DFT results

compound; case; method; remark; transition-state energy relative to the isolated neutral site and gas-phase H2 [eV]; final-state energy relative to the isolated neutral site and gas-phase H2 [eV]
an O vacancy near the interface of monoclinic HfO2(001) on amorphous SiO2; 6.0 Å into the amorphous SiO2 from interface 1, total charge 0, reaction: Si-Si + H2 → Si-H + H-Si; HISS; "one path at one site in one model; an end point may not be fully relaxed; not checked against measurements"; 2.76; 0.03